Relaxed structures from a DFT study of As on Al's site at the Al core of the perfect 60° dislocation in AlAs (F-43m)

They can include metastable forms and reference structures, such as a clean host or a free molecule. Learned potentials proposed many of the starting structures, and made any amorphous part.

Carriers that the clean core traps (288 Al and 288 As atoms, charge +2, net moment 2 μB), relaxed in r2SCAN:
576
Lattice="18.933 -19.7561 -0.9002 22.6942 19.7561 0.4501 0 0 16.0645" pbc="T T T"
As 24.821 -0.432 -0.26
As 23.023 -3.703 -0.008
Al 18.335 -2.868 -0.02
Al 25.333 -2.864 -0.006
Al 23.193 -6.167 0.125
As 16.085 -3.737 0.077
As 20.665 -16.871 0.208
Al 23.03 -16.028 0.203
As 23.201 -13.562 0.23
Al 25.557 -12.762 0.244
As 25.619 -10.273 0.218
Al 20.94 -9.452 0.215
As 20.883 -6.988 0.151
As 27.972 -6.914 0.184
Al 16.269 -6.191 0.22
Al 30.31 -5.988 0.243
As 30.357 -3.423 0.153
Al 16.138 -16.058 0.268
As 16.292 -13.603 0.327
Al 18.592 -12.748 0.263
As 18.635 -10.288 0.265
Al 27.96 -9.432 0.256
As 11.174 -0.689 0.345
Al 14.073 -9.517 0.379
As 14.019 -7.087 0.376
Al 11.632 -3.079 0.405
Al 32.901 -2.761 0.449
As 11.781 -10.314 0.511
Al 9.451 -6.4 0.621
As 40.485 -0.438 0.61
Al 35.974 0.432 0.645
As 7.133 -7.07 0.727
As 9.444 -4.006 0.748
As 33.582 -0.365 0.706
As 36.525 2.852 0.784
Al 5.147 -2.849 0.871
Al 34.488 7.029 0.901
Al 8.149 0.364 1.008
Al 1.222 0.45 1.049
Al 32.189 3.939 0.951
As 32.169 6.339 1.005
As 5.74 -0.43 1.058
As 8.851 2.763 1.127
As 29.926 3.109 1.067
Al 29.84 10.27 1.106
As 11.329 6.028 1.246
Al 27.58 7.074 1.176
As 13.673 9.466 1.248
As 27.538 9.498 1.2
Al 11.348 3.495 1.268
As 25.326 6.186 1.299
Al 13.666 6.952 1.308
As 20.681 9.451 1.331
Al 16.023 10.285 1.313
Al 22.988 10.29 1.299
As 23.043 12.749 1.329
As 16.089 12.769 1.314
Al 25.345 13.604 1.283
As 16.255 2.858 1.445
Al 25.46 3.741 1.361
As 18.414 6.162 1.375
Al 20.726 6.99 1.362
Al 18.45 13.571 1.352
As 18.657 16.035 1.412
As 25.527 16.061 1.363
Al 21.032 16.885 1.415
As 23.216 2.86 1.464
Al 18.571 3.701 1.465
As 14.433 -0.502 1.603
As 21.355 -0.435 1.726
As 28.264 -0.367 1.734
Al 16.692 0.414 1.654
Al 23.622 0.424 1.708
As 19.516 -3.709 2.009
As 26.621 -3.652 2.044
Al 21.8 -2.874 1.97
Al 30.256 0.915 2.007
As 24.402 -6.972 2.148
Al 14.936 -2.912 2.078
Al 28.967 -2.762 2.095
Al 19.549 -16.032 2.224
Al 22.049 -12.735 2.239
As 22.106 -10.268 2.225
Al 24.435 -9.449 2.217
As 17.423 -7.009 2.228
Al 19.707 -6.167 2.152
Al 26.729 -6.131 2.17
As 17.223 -16.905 2.263
As 19.725 -13.572 2.264
Al 15.194 -12.753 2.347
As 29.123 -10.315 2.281
Al 17.492 -9.463 2.277
As 31.482 -6.883 2.278
As 15.209 -10.314 2.377
Al 12.873 -6.33 2.402
Al 33.866 -6.133 2.417
As 12.772 -3.908 2.373
Al 10.627 -9.555 2.54
As 34.035 -3.654 2.465
Al 36.472 -2.867 2.524
As 10.6 -7.148 2.602
As 37.032 -0.443 2.642
Al 39.405 0.421 2.625
Al 6.036 -6.237 2.756
Al 8.406 -3.145 2.782
Al 32.66 0.692 2.754
Al 35.521 3.777 2.81
As 6.102 -3.796 2.86
As 33.228 3.06 2.932
As 35.593 6.205 2.89
Al 31.03 7.096 3.034
As 8.894 -0.733 3.073
As 2.308 -0.409 3.05
Al 4.679 0.454 3.071
As 5.24 2.88 3.108
Al 7.664 3.643 3.131
Al 28.776 3.9 3.103
As 30.993 9.505 3.093
As 7.785 6.129 3.157
As 28.738 6.309 3.166
Al 10.153 6.92 3.232
Al 12.508 10.344 3.238
Al 26.406 10.306 3.224
As 12.662 2.792 3.331
As 14.889 6.152 3.337
Al 24.175 7.008 3.313
As 17.195 9.456 3.329
As 24.122 9.458 3.299
Al 19.527 10.277 3.341
As 26.43 12.746 3.276
Al 21.922 13.581 3.347
As 26.607 2.904 3.371
Al 15.016 3.679 3.419
As 21.89 6.162 3.373
Al 17.225 6.983 3.372
As 19.593 12.742 3.357
As 22.132 16.041 3.413
Al 24.466 16.916 3.389
Al 13.232 0.398 3.523
As 19.769 2.865 3.495
Al 22.053 3.708 3.46
As 17.888 -0.434 3.704
Al 20.163 0.421 3.7
Al 27.047 0.493 3.696
As 24.82 -0.432 3.755
As 11.16 -0.832 3.892
As 23.021 -3.703 4.007
Al 18.343 -2.869 3.999
Al 25.332 -2.864 4.01
Al 23.192 -6.167 4.141
As 16.097 -3.743 4.097
As 20.665 -16.871 4.224
Al 23.03 -16.028 4.219
As 23.202 -13.562 4.246
As 25.619 -10.274 4.233
Al 20.94 -9.452 4.231
As 20.882 -6.988 4.167
As 27.972 -6.915 4.2
Al 16.27 -6.196 4.238
As 30.358 -3.423 4.17
Al 16.138 -16.059 4.284
As 16.293 -13.604 4.342
Al 25.557 -12.764 4.258
Al 18.592 -12.748 4.279
As 18.634 -10.287 4.28
Al 27.961 -9.433 4.272
Al 30.31 -5.988 4.259
Al 14.073 -9.513 4.4
As 14.017 -7.083 4.403
Al 11.609 -3.182 4.399
As 11.781 -10.312 4.528
Al 32.902 -2.761 4.466
Al 9.444 -6.417 4.634
As 40.484 -0.438 4.624
As 7.125 -7.078 4.742
As 33.583 -0.365 4.722
Al 35.975 0.432 4.662
As 9.406 -4.024 4.759
As 36.525 2.851 4.8
Al 5.154 -2.85 4.898
Al 34.488 7.03 4.917
Al 32.189 3.94 4.967
As 32.169 6.34 5.021
As 5.745 -0.425 5.089
Al 8.148 0.386 5.107
Al 1.22 0.451 5.061
As 8.853 2.777 5.148
As 29.926 3.11 5.083
Al 29.836 10.263 5.122
Al 27.579 7.072 5.192
As 27.535 9.495 5.216
Al 11.356 3.511 5.307
As 11.328 6.037 5.265
As 25.325 6.184 5.316
Al 13.668 6.954 5.327
As 13.673 9.467 5.265
As 20.682 9.451 5.348
Al 16.023 10.285 5.33
Al 22.989 10.29 5.316
As 23.044 12.75 5.346
As 16.089 12.769 5.33
Al 25.347 13.605 5.302
Al 25.459 3.74 5.377
As 18.413 6.161 5.391
Al 20.725 6.99 5.378
Al 18.45 13.571 5.368
As 18.657 16.036 5.427
As 25.531 16.063 5.384
Al 21.031 16.885 5.429
As 16.254 2.856 5.462
As 23.216 2.859 5.48
Al 18.571 3.698 5.481
As 14.398 -0.508 5.604
As 21.359 -0.436 5.744
As 28.263 -0.367 5.75
Al 16.667 0.408 5.662
Al 23.625 0.424 5.725
As 19.519 -3.71 6.028
Al 21.803 -2.874 5.988
Al 30.256 0.915 6.021
As 26.62 -3.652 6.06
Al 14.923 -2.917 6.077
Al 28.966 -2.762 6.111
Al 19.549 -16.033 6.24
As 22.106 -10.268 6.241
Al 24.435 -9.45 6.233
As 17.425 -7.009 6.246
As 24.401 -6.973 6.163
Al 19.708 -6.168 6.168
Al 26.729 -6.132 6.186
As 17.223 -16.905 6.28
As 19.725 -13.572 6.28
Al 22.049 -12.736 6.255
As 29.123 -10.312 6.298
Al 17.493 -9.464 6.294
As 31.482 -6.883 6.295
Al 15.194 -12.757 6.363
As 15.212 -10.318 6.392
Al 12.864 -6.306 6.423
Al 33.866 -6.133 6.433
As 12.75 -3.876 6.408
As 34.036 -3.653 6.481
Al 36.473 -2.866 6.54
Al 10.628 -9.552 6.556
As 10.598 -7.143 6.619
Al 39.407 0.421 6.642
As 37.034 -0.443 6.659
Al 6.045 -6.227 6.774
Al 8.44 -3.113 6.812
Al 32.659 0.691 6.769
Al 35.52 3.777 6.826
As 6.132 -3.785 6.88
As 33.228 3.06 6.948
As 35.593 6.204 6.906
As 9.082 -0.742 7.077
As 2.296 -0.408 7.064
Al 4.661 0.457 7.09
As 5.239 2.881 7.125
Al 28.777 3.9 7.119
Al 31.03 7.097 7.05
As 30.994 9.507 7.11
Al 7.663 3.651 7.154
As 7.784 6.134 7.174
As 28.738 6.309 7.183
Al 26.409 10.31 7.24
As 12.669 2.758 7.342
Al 10.153 6.925 7.252
Al 24.175 7.009 7.329
As 17.194 9.454 7.345
As 24.124 9.46 7.316
Al 12.509 10.345 7.255
As 26.437 12.751 7.293
As 26.607 2.904 7.387
Al 15.007 3.669 7.434
As 14.887 6.146 7.354
As 21.891 6.162 7.389
Al 17.223 6.981 7.388
Al 19.526 10.276 7.357
As 19.592 12.741 7.373
Al 21.92 13.581 7.363
As 22.128 16.04 7.428
Al 24.46 16.916 7.403
Al 13.19 0.324 7.549
As 19.769 2.864 7.511
Al 22.053 3.708 7.476
As 17.88 -0.434 7.711
Al 20.159 0.42 7.712
Al 27.048 0.493 7.713
As 24.821 -0.432 7.772
As 23.023 -3.703 8.024
Al 18.335 -2.868 8.012
Al 25.333 -2.864 8.026
As 16.085 -3.737 8.109
As 20.665 -16.871 8.241
Al 23.03 -16.028 8.236
Al 20.94 -9.452 8.247
As 20.883 -6.988 8.184
As 27.972 -6.914 8.217
Al 23.193 -6.167 8.157
As 30.357 -3.423 8.186
Al 16.138 -16.058 8.3
As 23.201 -13.562 8.263
Al 25.557 -12.762 8.276
Al 18.592 -12.748 8.295
As 18.635 -10.288 8.297
As 25.619 -10.273 8.25
Al 27.96 -9.432 8.289
Al 16.269 -6.191 8.252
Al 30.31 -5.988 8.276
As 16.292 -13.603 8.359
Al 14.073 -9.517 8.411
As 14.019 -7.087 8.408
Al 11.632 -3.079 8.437
As 11.174 -0.689 8.378
As 11.781 -10.314 8.543
Al 32.901 -2.761 8.482
As 40.485 -0.438 8.642
Al 9.451 -6.4 8.653
As 33.582 -0.365 8.738
Al 35.974 0.432 8.677
As 7.133 -7.07 8.76
As 9.444 -4.006 8.78
As 36.525 2.852 8.816
Al 5.147 -2.849 8.903
Al 34.488 7.029 8.933
Al 8.149 0.364 9.04
Al 32.189 3.939 8.983
As 32.169 6.339 9.037
As 5.74 -0.43 9.09
Al 1.222 0.45 9.081
As 29.926 3.11 9.099
Al 29.84 10.27 9.138
As 8.851 2.763 9.159
Al 27.58 7.075 9.208
As 27.539 9.498 9.232
Al 11.348 3.495 9.3
As 11.329 6.028 9.278
As 25.326 6.186 9.332
Al 13.666 6.952 9.34
As 13.673 9.466 9.281
Al 16.023 10.285 9.346
Al 22.988 10.29 9.331
As 16.089 12.769 9.346
Al 25.345 13.604 9.316
Al 25.46 3.741 9.393
As 18.414 6.162 9.407
Al 20.726 6.99 9.394
As 20.681 9.451 9.364
As 23.043 12.749 9.361
Al 18.45 13.571 9.385
As 18.657 16.035 9.444
As 25.527 16.061 9.396
Al 21.032 16.885 9.447
As 16.255 2.858 9.477
As 23.216 2.86 9.496
Al 18.571 3.701 9.498
As 14.433 -0.502 9.635
Al 16.692 0.414 9.686
Al 23.622 0.424 9.74
As 21.355 -0.435 9.758
As 28.264 -0.367 9.766
As 19.516 -3.709 10.041
Al 21.8 -2.874 10.002
Al 30.256 0.915 10.038
As 26.621 -3.652 10.077
Al 14.936 -2.912 10.11
Al 28.967 -2.762 10.127
Al 24.435 -9.449 10.249
As 24.402 -6.972 10.18
Al 19.707 -6.167 10.184
Al 26.729 -6.131 10.203
As 17.222 -16.905 10.295
Al 19.548 -16.032 10.256
As 19.725 -13.572 10.296
Al 22.049 -12.735 10.271
As 22.106 -10.268 10.257
As 29.123 -10.315 10.313
Al 17.492 -9.463 10.309
As 17.423 -7.009 10.26
As 31.482 -6.883 10.31
Al 15.194 -12.753 10.38
As 15.209 -10.314 10.409
Al 12.873 -6.33 10.434
Al 33.866 -6.133 10.449
As 12.772 -3.908 10.406
As 34.035 -3.654 10.497
Al 10.627 -9.555 10.572
As 10.6 -7.148 10.634
Al 36.472 -2.867 10.556
As 37.032 -0.443 10.674
Al 39.405 0.421 10.657
Al 6.036 -6.237 10.789
Al 8.406 -3.145 10.815
Al 32.66 0.692 10.786
Al 35.521 3.777 10.843
As 6.102 -3.796 10.892
As 35.593 6.205 10.922
As 33.228 3.06 10.964
As 8.894 -0.733 11.106
As 2.308 -0.409 11.082
Al 4.679 0.454 11.103
As 5.24 2.88 11.141
Al 28.776 3.9 11.135
Al 31.03 7.096 11.066
As 30.993 9.506 11.126
Al 7.664 3.642 11.163
As 7.784 6.129 11.189
As 28.738 6.309 11.199
Al 10.153 6.92 11.264
Al 24.175 7.008 11.345
As 24.122 9.458 11.332
Al 12.508 10.344 11.27
Al 26.406 10.306 11.256
As 26.43 12.746 11.309
As 12.662 2.792 11.363
As 26.607 2.904 11.403
As 14.889 6.152 11.37
As 21.89 6.162 11.405
Al 17.225 6.983 11.404
As 17.195 9.456 11.361
Al 19.527 10.277 11.373
As 19.593 12.742 11.389
Al 21.922 13.581 11.379
As 22.132 16.041 11.445
Al 24.466 16.916 11.421
As 19.769 2.865 11.527
Al 15.016 3.679 11.452
Al 22.053 3.708 11.492
Al 13.232 0.398 11.555
As 17.888 -0.434 11.736
Al 20.163 0.421 11.733
Al 27.047 0.493 11.729
As 24.82 -0.432 11.788
As 11.16 -0.832 11.925
As 23.021 -3.703 12.039
Al 18.343 -2.869 12.031
Al 25.332 -2.864 12.042
As 16.097 -3.743 12.13
As 20.882 -6.988 12.199
As 27.972 -6.915 12.232
Al 23.192 -6.167 12.173
As 30.358 -3.423 12.202
As 20.665 -16.871 12.256
Al 16.138 -16.059 12.316
Al 23.03 -16.028 12.251
As 23.201 -13.562 12.278
Al 25.557 -12.764 12.29
Al 18.592 -12.748 12.311
As 18.634 -10.287 12.312
As 25.619 -10.274 12.266
Al 20.94 -9.452 12.263
Al 27.961 -9.433 12.304
Al 16.27 -6.196 12.27
Al 30.31 -5.988 12.292
As 16.293 -13.604 12.374
Al 14.073 -9.513 12.432
As 14.017 -7.083 12.435
Al 11.609 -3.183 12.432
Al 32.901 -2.761 12.498
As 11.781 -10.312 12.56
Al 9.444 -6.417 12.667
As 40.484 -0.438 12.656
Al 35.975 0.432 12.694
As 7.125 -7.078 12.775
As 9.406 -4.024 12.791
As 33.582 -0.365 12.755
As 36.525 2.851 12.832
Al 5.154 -2.85 12.93
Al 34.488 7.03 12.95
Al 32.189 3.94 13
As 5.745 -0.425 13.122
Al 8.147 0.386 13.139
Al 1.22 0.451 13.093
As 29.926 3.111 13.115
As 32.169 6.34 13.053
As 8.853 2.777 13.18
Al 27.579 7.072 13.225
As 27.535 9.495 13.249
Al 29.836 10.263 13.154
Al 11.356 3.511 13.339
As 11.328 6.037 13.297
As 25.325 6.184 13.348
As 13.673 9.467 13.297
Al 22.989 10.29 13.348
Al 25.347 13.605 13.334
Al 25.459 3.74 13.409
As 18.413 6.161 13.423
Al 13.668 6.954 13.359
Al 20.725 6.99 13.41
As 20.682 9.451 13.38
Al 16.023 10.285 13.362
As 23.044 12.75 13.378
As 16.089 12.769 13.362
Al 18.45 13.571 13.4
As 25.531 16.063 13.416
As 16.254 2.856 13.494
As 23.216 2.859 13.512
Al 18.571 3.698 13.514
As 18.657 16.035 13.459
Al 21.031 16.885 13.461
As 14.398 -0.508 13.636
Al 16.666 0.408 13.695
As 21.359 -0.436 13.776
As 28.263 -0.367 13.782
Al 23.625 0.424 13.758
Al 21.803 -2.874 14.02
As 19.519 -3.71 14.061
As 26.62 -3.652 14.092
Al 14.923 -2.917 14.109
Al 28.966 -2.762 14.143
Al 30.256 0.915 14.053
As 24.401 -6.973 14.196
Al 19.708 -6.168 14.2
Al 26.729 -6.132 14.219
As 17.222 -16.905 14.312
Al 19.549 -16.033 14.273
As 19.725 -13.572 14.312
Al 22.049 -12.736 14.287
As 22.106 -10.268 14.273
As 29.123 -10.312 14.33
Al 17.493 -9.464 14.326
Al 24.435 -9.45 14.265
As 17.425 -7.009 14.278
As 31.482 -6.883 14.327
Al 15.194 -12.757 14.395
As 15.212 -10.318 14.424
As 12.75 -3.877 14.44
Al 12.864 -6.306 14.455
Al 33.866 -6.133 14.466
As 34.036 -3.653 14.514
Al 10.628 -9.552 14.589
Al 36.473 -2.866 14.572
As 10.598 -7.143 14.651
As 37.034 -0.443 14.691
Al 39.407 0.421 14.674
Al 6.045 -6.227 14.806
Al 8.44 -3.113 14.844
Al 32.659 0.692 14.801
As 6.132 -3.785 14.912
Al 35.52 3.777 14.859
As 35.593 6.204 14.938
As 33.228 3.06 14.98
As 9.082 -0.742 15.11
As 2.296 -0.408 15.096
Al 4.661 0.457 15.122
Al 31.03 7.097 15.083
As 30.994 9.507 15.142
As 5.239 2.881 15.157
Al 7.663 3.651 15.186
Al 28.777 3.9 15.152
As 7.784 6.134 15.207
As 28.738 6.309 15.215
Al 10.153 6.925 15.285
As 24.124 9.46 15.348
Al 12.509 10.345 15.287
Al 26.409 10.31 15.273
As 26.437 12.751 15.325
As 12.669 2.758 15.374
As 26.607 2.904 15.419
As 14.887 6.146 15.386
As 21.891 6.162 15.421
Al 17.223 6.981 15.42
Al 24.175 7.009 15.361
As 17.194 9.454 15.377
Al 19.526 10.276 15.389
As 19.592 12.741 15.405
Al 21.92 13.581 15.395
Al 24.46 16.916 15.436
As 19.769 2.864 15.543
Al 15.007 3.669 15.466
Al 22.053 3.708 15.508
As 22.128 16.04 15.46
Al 13.19 0.324 15.581
As 17.88 -0.434 15.744
Al 20.159 0.42 15.745
Al 27.048 0.493 15.746
